{"formula": "Cu2SbTe", "sg": "P21/c", "xc": "DFT (r2SCAN)", "net spin moment [μB/atom]": 0.0}
{"formula": "RbLuTe₂", "sg": "No. 166", "xc": "r²SCAN+rVV10", "net spin moment [μB/atom]": 0.0}
{"formula": "MnAg₁₁O₂", "sg": "No. 164", "xc": "DFT (r2SCAN)", "energy of the lowest non-ferromagnetic order relative to the ferromagnetic state [meV per magnetic atom]": -46}
{"formula": "SrCa2H4Te", "sg": "P4/mmm", "case": "gap: HSE06, wavelength: 589, thickness: 500", "xc": "r²SCAN with independent particles and HSE06's gap, at long wavelengths", "static refractive index in the independent-particle approximation": 2.21, "Δn(ω→0) in the IPA": 0.013}
{"formula": "Co₉Ni₄H₃", "sg": "No. 166", "xc": "DFT (r2SCAN)", "mean atomic volume [Å3/atom]": 9}
{"formula": "Cs₅AuSn₄", "sg": "No. 148", "case": "nonmagnetic calculation", "xc": "DFT (r2SCAN)", "calculated minimum direct band gap [eV]": 0.93}
{"formula": "HfNbPt₂", "sg": "No. 38", "xc": "DFT (r2SCAN)", "site magnetic moment (max.) [μ_B]": 0.37, "μ0M [T]": 0.11, "magnitude of the spin polarization at the Fermi level [%]": 35, "energy of the lowest non-ferromagnetic order relative to the ferromagnetic state [meV per magnetic atom]": 2}
{"formula": "Lu₂ZrO₃F₄", "sg": "No. 5", "case": "gap: HSE06, wavelength: 589, thickness: 500", "xc": "r²SCAN with independent particles and HSE06's gap", "IPA optical dielectric constant": 3.36}